Computed values

According to r²SCAN, magnesium fluorozirconate (MgZrF6) (R-3) has a density of 3.13 g cm⁻³ and a cohesive energy of the solid of 5.55 eV/atom.
According to r²SCAN, CuHg2GaTe4 (I-42m) has a density of 6.95 g cm⁻³, a cohesive energy of the solid of 2.35 eV/atom and a density of states at the Fermi level of 0.001 per eV per atom.
At the r2SCAN+U+rVV10 level, MoHCl2 (Cmcm) shows a density of 3.33 g cm⁻³.
According to r2SCAN+rVV10, TlIrTeCl2 (Pnma) has a density of 7.89 g cm⁻³, a ΔE vs. competing phases of 39 meV per atom and a cohesive energy of the solid of 3.79 eV/atom.
At the r²SCAN level, RbInO2 (R-3m) shows a density of 6.22 g cm⁻³ and a cohesive energy of the solid of 3.94 eV/atom.
According to r²SCAN, Cs4NiSn4 (C2/c) has a density of 4.72 g cm⁻³, a ΔE vs. competing phases of 83 meV per atom and a cohesive energy of the solid of 2.56 eV/atom.
According to r2SCAN+U, UO2Br2 (Pnma) has a density of 6.02 g cm⁻³ and a ΔE vs. competing phases of 26 meV per atom.
At the r²SCAN level, TiNi3Au2 (R3m) shows a density of 12.49 g cm⁻³, a ΔE vs. competing phases of 135 meV per atom, a cohesive energy of the solid of 4.42 eV/atom and a density of states at the Fermi level of 0.55 per eV per atom.
According to r²SCAN, YNi4Cd (F-43m) has a density of 8.55 g cm⁻³, a ΔE vs. competing phases of -34 meV per atom, a cohesive energy of the solid of 4.28 eV/atom and a density of states at the Fermi level of 0.49 per eV per atom.
According to r²SCAN, YCu5O8Cl (Immm) has a density of 4.99 g cm⁻³, a ΔE vs. competing phases of 85 meV per atom, a cohesive energy of the solid of 4.34 eV/atom and a density of states at the Fermi level of 0.20 per eV per atom.
According to r²SCAN, Ba8PdTe5O24 (C2/m) has a density of 6.39 g cm⁻³, a ΔE vs. competing phases of 36 meV per atom, a cohesive energy of the solid of 4.70 eV/atom and a density of states at the Fermi level of 0.01 per eV per atom.
At the r2SCAN+U level, Sr4Fe2Ga2O11 (Cmmm) shows a density of 5.67 g cm⁻³.